At the r2SCAN level, interstitial B at the Σ3 (111)[1-10] symmetric tilt grain boundary in bcc W (one B atom per 0.17 nm² of boundary, pulled along its normal at 0 K with the lateral lattice held, 30-site bicrystal 4.5 Å across at its narrowest with boundaries 14 Å apart, strain counted from the clean bicrystal's length, tension positive) shows a normal stress under 0% tensile strain of -6.6 GPa, a normal stress under 3% tensile strain of 8.0 GPa, a normal stress under 6% tensile strain of 19.3 GPa, a normal stress under 9% tensile strain of 27.4 GPa, a normal stress under 12% tensile strain of 33.4 GPa and a normal stress under 15% tensile strain of 37.9 GPa.
According to RPBE, the substitutionally Sb-doped Σ5 (310)[001] symmetric tilt GB in fcc Cu (one Sb per 0.20 nm² of grain boundary, 0 K tensile test along the boundary normal without Poisson contraction, 40-site bicrystal, smallest width 3.6 Å, boundary separation 12 Å, strain referenced to the pristine bicrystal length, tensile positive) has a normal stress under 18% tensile strain of 11.4 GPa.
At the r2SCAN level, Re substituting for Mo at the Σ9 (114)[1-10] symmetric tilt grain boundary in bcc Mo (one Re per 0.21 nm² of grain boundary, 0 K tensile test along the boundary normal without Poisson contraction, 36-site bicrystal, smallest width 4.5 Å, boundary separation 14 Å, strain referenced to the pristine bicrystal length, tensile positive) (remark: not fully relaxed) shows a normal stress under 14.25% tensile strain of 21.3 GPa and a normal stress under 15% tensile strain of 19.3 GPa.
According to PBEsol, the Σ3 (111)[1-10] symmetric tilt grain boundary in CsCl-type NiAl (pulled along its normal at 0 K with the lateral lattice held, 32-site bicrystal 4.0 Å across at its narrowest with boundaries 14 Å apart, 450 eV cutoff, strain counted from the clean bicrystal's length, tension positive) has a normal stress under 18% tensile strain of 24.5 GPa and a normal stress under 19.5% tensile strain of 24.7 GPa.
According to PBEsol, a perfect crystal of hcp Ru (stretched perpendicular to the (10-12) plane at 0 K, zero lateral and shear strain, smallest unit cell, which cannot slip, positive values tensile) has a normal stress under 0% tensile strain of -0.2 GPa, a normal stress under 3% tensile strain of 16.9 GPa, a normal stress under 6% tensile strain of 29.6 GPa, a normal stress under 9% tensile strain of 38.1 GPa, a normal stress under 12% tensile strain of 42.4 GPa and a normal stress under 13.5% tensile strain of 42.8 GPa.
At the RPBE level, the Σ3 (111)[1-10] symmetric tilt grain boundary in fcc Ir (0 K tensile test along the boundary normal without Poisson contraction, 12-site bicrystal, smallest width 2.7 Å, boundary separation 13 Å, cutoff energy 450 eV, strain referenced to the pristine bicrystal length, tensile positive) (remark: not fully relaxed) shows a normal stress under 12.75% tensile strain of 28.4 GPa, a normal stress under 13.5% tensile strain of 26.3 GPa and a normal stress under 15% tensile strain of 24.8 GPa.
At the PBEsol level, the Σ3 (111)[1-10] symmetric tilt grain boundary in CsCl-type IrAl (pulled along its normal at 0 K with the lateral lattice held, 32-site bicrystal 4.2 Å across at its narrowest with boundaries 14 Å apart, 450 eV cutoff, strain counted from the clean bicrystal's length, tension positive) (remark: not fully relaxed) shows a normal stress under 17.25% tensile strain of 20.5 GPa and a normal stress under 18% tensile strain of 20.1 GPa.